{"formula": "hexagonal Sb2Te", "sg": "P-3m1, trigonal", "case": "In replacing Sb (site 2 of 3), site fraction 1/24", "xc": "rVV10", "near-Fermi-level density of states (DOS, window half-width ≈ 0.4 eV) [states/eV per atom]": 0.219}
{"formula": "Zr5Te6", "sg": "P-3m1, trigonal", "case": "Cl replacing Te (site 1 of 3), site fraction 1/18", "xc": "DFT-LDA", "near-Fermi-level density of states (DOS, window half-width ≈ 0.4 eV) [states/eV per atom]": 0.641}